Computed values

| Compound | Symmetry | System | Theory | Remark | Result |
|---|---|---|---|---|---|
| Sc-doped zinc-blende AlN (50% of cations replaced) | - | zero pressure, one Al24Sc24N48 SQS | PBEsol | not checked against measurements | energy relative to the wurtzite phase 41.2 meV per formula unit |
| low-density amorphous InGaZnO4 (4.75 g/cm³) | - | O atom (bonded to 3 In at 2.06 to 2.12 Å), no defects, quench #1 | r2SCAN | such values missed their lab check; a learned potential made the glass | quadrupole coupling C_Q of ¹⁷O 3.82 MHz; field-gradient asymmetry η 0.65 |
| beta-SiC | - | Bi-on-C substitution, net charge +1 e | HSE06 | - | distance from Bi to Si (the 4 nearest Si) 2.33 Å; stretching force constant between Bi and Si (the 4 nearest Si) 18.4 eV/Å² |
| Ti single atom on pristine 1T-phase HfS2 monolayer, free-standing | - | - | r²SCAN+rVV10 | this method missed its lab check; may not be converged | binding energy (at its deepest site, against the free atom, positive if bound) 4.10 eV; energy relative to the free atom (at the transition state for passing through) -0.79 eV; energy relative to bulk Ti (at its deepest site) 0.78 eV; energy relative to bulk Ti (at the transition state for passing through) 4.09 eV |
| decomposition of adsorbed COOH to adsorbed CO and adsorbed OH on Al/Ir-terminated IrAl(110) | - | - | r²SCAN+rVV10//rev-vdW-DF2 | the same calculation in rev-vdW-DF2 missed its lab check | activation barrier from the adsorbed reactant 0.84 eV |
| O at the asymmetric 77° grain boundary (9 -5 -4 -3)/(-3 8 -5 -7) in hcp Ru | - | lowest arrangement found, 2.17 solute atoms per nm² | LAK + Landauer transport | the same calculation in r2SCAN missed its lab check on pure metals' clean boundaries; the solute changed the boundary's structure | specific resistance added to the clean boundary's 0.078 fΩ m²; specific resistance 0.790 fΩ m²; mean electron reflection probability (incident from the (9 -5 -4 -3) grain) 54.0 %; mean electron reflection probability (incident from the (-3 8 -5 -7) grain) 57.5 %; Landauer conductance per area 0.7054 ×10¹⁵ S/m² |
| LaPdIn2 | Cmcm | r2SCAN structure, axes a < c < b | LAK | - | ballistic conductance per area (across the (001) plane) 0.408 ×10¹⁵ S/m²; ballistic conductance per area (across the (100) plane) 0.390 ×10¹⁵ S/m²; ballistic conductance per area (across the (010) plane) 0.404 ×10¹⁵ S/m²; ballistic conductance per area (across the (110) plane) 0.410 ×10¹⁵ S/m²; ballistic conductance per area (across the (101) plane) 0.410 ×10¹⁵ S/m²; ballistic conductance per area (across the (011) plane) 0.429 ×10¹⁵ S/m² |
| amorphous ternary oxide containing indium and zinc in a mole ratio of 1 to 1 | - | O atom (bonded to 3 In at 2.04 to 2.12 Å), no defects, quench #1 | LAK on r²SCAN geometries | such values missed their lab check; a learned potential made the glass | quadrupole coupling C_Q of ¹⁷O 3.77 MHz |
| gas-phase dissociative ionization e⁻ + InMe(NCO) → In(NCO) + CH3⁺ + 2 e⁻ | - | - | CCSD(T)//ωB97X-D3(BJ) | not checked against measurements | thermochemical threshold energy at 0 K 10.39 eV |
| interstitial Mo in PSG, P/Si = 0.125 | - | averaged over cells with only the lowest-energy site of each counted | PBEsol on r²SCAN geometries | not checked against measurements; the glass is a bond-switching model | transition level above valence band (+3/+2) 0.74 eV; transition level above valence band (+2/0) 1.52 eV |
| MoS2 monolayer with Cl on 1.4 S sites per nm² | - | removal of one surface atom as SCl2(g), surface unit cell of 1.40 nm² | r²SCAN+rVV10 | not checked against measurements; an upper bound | removal energy (at the easiest site found, with any ligands taken from the surface) 7.34 eV |
| in-plane W_S + V_S pair in a suspended 2H-WS2 monolayer | - | - | HSE06 | such values missed their lab check | transition level above valence band (+1/0) 0.51 eV; transition level below conduction band (+1/0) 1.85 eV; transition level relative to the vacuum level (+1/0) -5.60 eV; transition level above valence band (0/-1) 1.84 eV; transition level below conduction band (0/-1) 0.53 eV; transition level relative to the vacuum level (0/-1) -4.28 eV |
| gaseous W(NtBu)(NMe2) | - | name: (tert-butylimido)(dimethylamido)tungsten | ωB97M-V//ωB97X-D3(BJ) | a ground state's spin is unsure | change in the anion's energy on relaxing from the neutral's geometry -0.07 eV |
| wurtzite GaN | - | Re-on-Ga substitution, total spin moment of 1 μB in the +3 charge state and 2 μB in the +2 charge state | HSE06 | - | mass-weighted displacement ΔQ between the charge states (+3/+2) 1.27 amu^½ Å; largest displacement of an atom between the charge states (+3/+2) 0.07 Å |
| excess Cu atom in non-crystalline ZrB2 | - | largest-void insertion with ionic relaxation, mean of the per-site values | r2SCAN | a learned potential made the glass | Bader charge of Cu (at the easiest hop's saddle) -0.39 e; Bader volume of Cu (at the easiest hop's saddle) 14.0 Å³; magnetic moment of Cu (at the easiest hop's saddle) 0.0 μB; distance from Cu to its nearest atom (at the easiest hop's saddle) 1.97 Å |
| gas-phase ion-pair formation e⁻ + Ga(O)Me → GaMe⁺ + O⁻ + e⁻ | - | - | CCSD(T)//ωB97X-D3(BJ) | not checked against measurements | thermochemical threshold energy at 0 K 10.94 eV |
| Bi_3 adsorbed on a 2D h-BN monolayer | - | minimum-energy piled-up or vertical arrangement | r²SCAN+rVV10 | - | shortest Bi-Bi distance within the cluster 2.86 Å; shortest distance to a surface N atom 3.68 Å; net Bader charge on the cluster 0.04 e; net Hirshfeld spin moment on the cluster 1.0 μB; adhesion energy against the free cluster frozen in this shape (positive if bound) 0.38 eV |
| Mg-doped polar orthorhombic HfO2 (Pca2₁) with Mg on 3.12% of cation sites and charge-compensating vacancies on 1.56% of O sites | - | (111) film biaxially strained by +3%, one Hf31MgO63 SQS, P reversal in 32 f.u., lowest path found, path unconstrained | r²SCAN+rVV10 | not checked against measurements | switching barrier 19.7 meV per formula unit |
| Ti at the Σ5 (310)[001] symmetric tilt grain boundary in fcc Cu | - | 1.24 solute atoms per nm² | PBEsol | the same calculation in r2SCAN missed its lab check | segregation energy from its most stable site in bulk Cu (negative if bound) (most stable site) -0.80 eV |
| dissociation of adsorbed CH2CH into adsorbed CH2C and H on Ni(111) | - | - | r²SCAN+rVV10//rev-vdW-DF2 | the same calculation in rev-vdW-DF2 missed its lab check | activation barrier from the adsorbed reactant 0.35 eV |
| freestanding (101)-oriented HfO2 thin film 8 cation layers thick, cut from the ferroelectric orthorhombic Pca2_1 phase | - | top and bottom surfaces each with 1 adsorbed H2O per 36 Å² cell, polar direction c | r²SCAN+rVV10 | not checked against measurements; it may have no barrier to the lower form; only metastable | effective coordination number in cation layer 1 (counted from the polarization's positive face) 5.9; effective coordination number in cation layer 2 (counted from the polarization's positive face) 6.3; effective coordination number in cation layer 3 (counted from the polarization's positive face) 6.7; effective coordination number in cation layer 4 (counted from the polarization's positive face) 6.5; effective coordination number in cation layer 5 (counted from the polarization's positive face) 6.3; effective coordination number in cation layer 6 (counted from the polarization's positive face) 6.5 |
| the gas-phase dissociation SiPh(OMe)3⁺ → Si(OMe)3 + Ph⁺ | - | - | ωB97M-V//ωB97X-D3(BJ) | not checked against measurements | dissociation energy at 0 K 4.07 eV |
| gas-phase reaction [Bi(OSiMe3)3]2 → 2 Bi(OSiMe3)3 | - | - | a collision-limit estimate on ωB97M-V//PBE0-D3(BJ) | not checked against measurements | log10 of an upper bound on the high-pressure rate constant in s⁻¹ (200 °C) 10.5; log10 of an upper bound on the high-pressure rate constant in s⁻¹ (300 °C) 12.5 |
| gaseous SiH2ClI | - | name: chloroiodosilane | ωB97X-D3(BJ) | - | Hirshfeld charge on the Si atom 0.29 e; Hirshfeld charge on each H atom -0.06 e; Hirshfeld charge on the Cl atom -0.12 e; Hirshfeld charge on the I atom -0.06 e |
| zincite (ZnO) | - | O vacancy, total spin moment of 1 μB in the +1 charge state and 0 μB in the 0 charge state | HISS + one-dimensional multiphonon theory with HSE06 coupling | one charge is never the lowest (negative U); other routes probably dominate; such values missed their lab check badly, and real capture can be far faster | direct multiphonon capture cross-section at 300 K (hole capture at charge 0) 1.8e-20 cm² |
| an intermediate of the gas-phase ligand exchange HfCl4 + Al(C2H5)3 → Hf(C2H5)Cl3 + Al(C2H5)2Cl | - | singlet, with both the old and the new bonds | ωB97X-D3(BJ) | - | Hf-Cl distance (bond that the reaction breaks) 2.61 Å; Hf-Cl Mayer bond order (bond that the reaction breaks) 0.50; Al-C distance (bond that the reaction breaks) 2.02 Å; Al-C Mayer bond order (bond that the reaction breaks) 0.72; Hf-C distance (bond that the reaction forms) 2.57 Å; Hf-C Mayer bond order (bond that the reaction forms) 0.41 |
| splitting of surface-bound Al(CH3) into one aluminum adatom and adsorbed CH3 on the (321) face of molybdenum | - | - | rev-vdW-DF2 | this method puts whole depositions too far uphill | reaction energy (each species adsorbed separately) -0.48 eV |
| gas-phase dissociative electron attachment e⁻ + GeCp(OH) → GeCp + OH⁻ | - | - | PBE0-D3(BJ)//ωB97X-D3(BJ) | not checked against measurements | thermochemical threshold energy at 0 K 2.62 eV |
| clean W(100) surface | - | one impact of a neutral 15 eV He atom, incident along the normal, on a line that passes 1.18 Å from W at the top and 1.37 Å from W 1.5 Å below the top, slab at 0 K | r2SCAN | not checked against measurements; one trajectory, not a mean | lasting energy change (of the relaxed slab holding the He and whatever left it, at rest, over the untouched slab and the free projectile) 5.54 eV |
| diamond cubic Si | - | substitutional Zn neighboring O at an interstitial site, charge -1, spin 1/2, about Cs symmetry, nucleus: Si with 4 Si at 2.36 to 2.37 Å, 3.87 Å from the atom with the most spin, mean of 2 alike | r²SCAN on HSE06 geometries | the isotropic part lacks core polarization | isotropic ²⁹Si hyperfine coupling a -23.6 MHz; axial ²⁹Si hyperfine coupling b (A∥ = a + 2b) -3.44 MHz |
| β-Si3N4 | - | Al-on-Si substitution, most stable configuration of each charge state | r2SCAN | not checked against measurements | relaxation volume (charge -1, Fermi level at the valence band top) 4.7 Å³; relaxation volume (charge -1, Fermi level at the conduction band bottom) 2.4 Å³; slope of the formation energy with tensile biaxial strain in the (001) plane (charge -1, Fermi level at the valence band top) -99 meV/%; slope of the formation energy with tensile strain under uniaxial stress along [100] (charge -1, Fermi level at the valence band top, minimum over orientations) -43 meV/%; slope of the formation energy with tensile strain under uniaxial stress along [100] (charge -1, Fermi level at the valence band top, maximum over orientations) -13 meV/% |
| gas-phase reaction P(NMe2)3 + NH3 → P(NH2)(NMe2)2 + HNMe2 | - | - | PBE0-D3(BJ) | - | magnitude of the transition state's imaginary frequency 211 cm-1; N-H distance in the transition state (breaking bond) 1.608 Å; P-N distance in the transition state (breaking bond) 1.940 Å; N-H distance in the transition state (forming bond) 1.080 Å; P-N distance in the transition state (forming bond) 2.172 Å |